Computed values

1. interstitial H near the interface of Al2O3 on As-terminated In0.5Ga0.5As(001), 0.3 Å into the amorphous Al2O3 from interface 2, the lower As-terminated (001) face of In0.5Ga0.5As against Al2O3, bonded to 1 O at charge +1, bonded to 2 Al at charge -1: TASK (remark: one site in one model; includes a wider rearrangement of the stack; its depth differs with its charge; the same calculation in HSE06 missed its lab check) ε(+1/-1) − E_VBM, In0.5Ga0.5As 0.22 eV